First-principles data

## HfZr5N5 in C2/m, no. 12, (100)-oriented surface, 14.5 Å thick film
BEEF-vdW results
computed bandgap: 0.00 eV

## Mn2Fe4CoNi2Pd3 in Pmm2
HSE03 results
computed bandgap: 0.00 eV